Crystal & System & Functional & Remark & Result \\
\hline
pristine Co(0001) & reaction [C5H7O2]* + CoCp(CO)2 → [C5H7O2]Co(C5H5)(CO)* + CO (CoCp(CO)2 = dicarbonyl(cyclopentadienyl)cobalt) at a full inhibitor layer of acetylacetone (enol) (bound by Hacac → C5H7O2* + ½ H2; 2.7 per nm²), less one molecule per cell,, supercell area of 1.47 nm² & rev-vdW-DF2//r2SCAN+rVV10 & not checked against measurements; from a constrained structure, not a true saddle & ETS relative to the separated reactants -0.91 eV; activation barrier relative to the adsorbed state 1.20 eV \\
pristine W(110) & HfCl4 adsorbed on a full inhibitor layer of FC6H4NH2 (bound by FC6H4NH2 → C6H5NF* + ½ H2; 2.7 per nm²), supercell area of 1.48 nm² & transition-state theory on r2SCAN+rVV10 & not checked against measurements; with estimated vibrations & log10 of the prefactor of molecular desorption in s⁻¹ at 250 °C 18.3 \\
(-111) facet of monoclinic HfO2 bearing 2.3 terminal and 2.3 bridging hydroxyl (OH) groups per square nanometer & reaction Ru(tmm)(CO)3 → Ru(tmm)(CO)2* + CO (Ru(tmm)(CO)3 = tricarbonyl(trimethylenemethane)ruthenium), supercell area of 1.31 nm² & r2SCAN+rVV10 & - & dTS(Ru–O) of the bond formed in the reaction 2.74 Å; Ru–C separation at the saddle point for the bond that breaks 2.56 Å; lower limit on the imaginary-mode wavenumber at the TS 115 cm⁻¹ \\
TiN(100) (clean surface) & reaction Ru(chd)(CO)3 → Ru(chd)(CO)2* + CO* (Ru(chd)(CO)3 = tricarbonyl(1,3-cyclohexadiene)ruthenium) at a full inhibitor layer of 3-hexyne (bound by hexyne → C6H9* + ½ H2; 2.8 per nm²), less one molecule per cell,, supercell area of 1.78 nm² & r2SCAN+rVV10 & not checked against measurements; from a constrained structure, not a true saddle & ETS relative to the separated reactants -0.04 eV; activation barrier relative to the adsorbed state 0.89 eV; ΔETS = ETS(with inhibitor) − ETS(without inhibitor), best site on each surface 0.89 eV \\
H/Si0.5Ge0.5(100)-(2×1) (two H per dimer, one on each atom) & reaction Si-H* + SiCl4 → Si-Cl* + SiHCl3, A = 1.22 nm², P = 10 Pa & transition-state theory on optB88-vdW//r2SCAN+rVV10 & r2SCAN+rVV10 missed its lab check on sticking probabilities; one random arrangement of the alloy; with estimated vibrations & log10(r_net / s⁻¹) per site at 150 °C, competing reactions neglected -13.3; log10(r_net / s⁻¹) per site at 250 °C, competing reactions neglected -10.7; log10(r_net / s⁻¹) per site at 350 °C, competing reactions neglected -8.9; log10(r_net / s⁻¹) per site at 450 °C, competing reactions neglected -7.6 \\
amorphous WO3 with 4.1 OH per nm² (a model of tungsten's native oxide), carrying the product of O-H* + MoOF4 → O-MoOF3* + HF & reaction MoOF3* + H2 → MoHOF2* + HF, 1.46 nm² cell, gas at 10 Pa & transition-state theory on rev-vdW-DF2//r2SCAN+rVV10 & not checked against measurements; one patch of a glass that a learned potential made; the precursor's own reaction is doubtful & log10(r_net / s⁻¹) per site at 150 °C, competing reactions neglected -13.7; log10(r_net / s⁻¹) per site at 250 °C, competing reactions neglected -10.1; log10(r_net / s⁻¹) per site at 350 °C, competing reactions neglected -7.8; log10(r_net / s⁻¹) per site at 450 °C, competing reactions neglected -6.2 \\
amorphous SiO2 with 4.1 OH per 100 Å² of surface & dicarbonyl(cyclopentadienyl)(ethyl)ruthenium adsorbed on a full inhibitor layer of acetic acid (bound by AcOH + OH* → C2H3O2* + H2O; 3.4 per nm²), less one molecule per cell,, A = 1.45 nm², P = 10 Pa & transition-state theory on optB88-vdW//r2SCAN+rVV10 & not checked against measurements; one patch of a glass that a learned potential made; the slab has a lower form; with estimated vibrations & log10 of the equilibrium fractional coverage by the intact molecule at 250 °C, ignoring reactions -6.1 \\
pristine Cu(111) & reaction [C4H10Si]H* + Ru(EtCp)2 → [C4H10Si]Ru(EtCp)* + EtCpH (Ru(EtCp)2 = bis(ethylcyclopentadienyl)ruthenium) at a full inhibitor layer of butylsilane (bound by SiH3(nBu) → SiC4H11* + ½ H2; 6.1 per nm²), less one molecule per cell,, A = 1.48 nm², P = 10 Pa & transition-state theory on r2SCAN+rVV10 & not checked against measurements; from a constrained structure, not a true saddle; its electronic state is in doubt; the final products' energy is unknown; with estimated vibrations & log10(r_net / s⁻¹) per site at 150 °C, competing reactions neglected -62.9; log10(r_net / s⁻¹) per site at 250 °C, competing reactions neglected -51.0; log10(r_net / s⁻¹) per site at 350 °C, competing reactions neglected -42.9 \\
bare Mo(110) & (1,3-cyclohexadiene)(p-cymene)ruthenium adsorbed, 1.12 nm² cell, gas at 10 Pa & transition-state theory on r2SCAN+rVV10 & crowded by its periodic images; the adsorbed molecule has a nearly broken bond & log10 of the equilibrium fractional coverage by the intact molecule at 250 °C, ignoring reactions 0.0 \\
native oxide of molybdenum, modeled as amorphous MoO3 with 4.1 OH per nm² & reaction O-[C6H11]* + Hf(NMe2)4 → O-Hf(NMe2)3* + [C6H11]NMe2 (Hf(NMe2)4 = tetrakis(dimethylamido)hafnium) at a full inhibitor layer of 3-hexyne (bound by hexyne + H* → C6H11*; 2.7 per nm²), A = 1.46 nm², P = 10 Pa & transition-state theory on HSE06-D3(BJ)//r2SCAN+rVV10 & not checked against measurements; a higher saddle may lie on the way; a structure isn't fully relaxed; from a constrained structure, not a true saddle; its electronic state is in doubt; one patch of a glass that a learned potential made; other bonds change too; the true top may be higher; with estimated vibrations & log10(r_net / s⁻¹) per site at 150 °C, competing reactions neglected 4.1; log10(r_net / s⁻¹) per site at 250 °C, competing reactions neglected 4.1 \\
Ge(100)-(2×1) with H-Ge-Ge-H surface dimers (one H per dimer atom) & tetrakis(dimethylamido)hafnium adsorbed, supercell area of 1.28 nm² & r2SCAN+rVV10 & - & change in surface dipole moment per simulation cell upon adsorption (positive when its positive end faces outward) 0.17 e Å; zero-point correction to the adsorption energy, ΔE_ZPE 0.02 eV; ΔS_ads^harm at 250 °C, 1 bar -213 J/(mol K) \\
β-Si3N4(0001) with 6.0 Si-H and 6.0 NH per nm² & reaction N-H* + Hf(NMe2)4 → N-Hf(NMe2)3* + HNMe2 (Hf(NMe2)4 = tetrakis(dimethylamido)hafnium), 1.50 nm² cell, gas at 10 Pa & transition-state theory on optB88-vdW//r2SCAN+rVV10 & r2SCAN+rVV10 missed its lab check on sticking probabilities & Arrhenius activation energy of the reaction from the adsorbed state at 250 °C 1.12 eV; common logarithm of the forward reaction rate coefficient (per second, from the adsorbed state) at 250 °C -0.8; log10 of the reverse rate constant in s⁻¹ at 250 °C 12.7; log10 of the reaction probability at 250 °C -13.5 \\
pristine Ru(0001) & (cyclopentadienyl)tris(dimethylamido)hafnium adsorbed on a full inhibitor layer of octylphosphonic acid (bound by OctPO3H2 → PC8H18O3* + ½ H2; 5.7 per nm²), supercell area of 1.57 nm² & optB88-vdW//r2SCAN+rVV10 & not checked against measurements & energy of molecular adsorption, with negative values meaning bound -0.69 eV \\
bare Ru(0001) vs. a-InGaZnO4 (6.9 OH/nm²) & initial uptake of bis(cyclopentadienyl)ruthenium with no inhibitor, at 10 Pa precursor & transition-state theory on r2SCAN+rVV10 (no better than guessing on published processes) & this method missed its lab check on sticking probabilities; first steps on ideal surfaces, not a film's selectivity; one patch of a glass that a learned potential made; the slab has a lower form; this approach missed its lab check on selectivity; uptake on Ru(0001) may be too high & log10 of the uptake rate ratio of Ru(0001) to InGaZnO4 at 150 °C 16.5; log10 of the uptake rate ratio of Ru(0001) to InGaZnO4 at 250 °C 13.9; log10 of the uptake rate ratio of Ru(0001) to InGaZnO4 at 350 °C 12.3 \\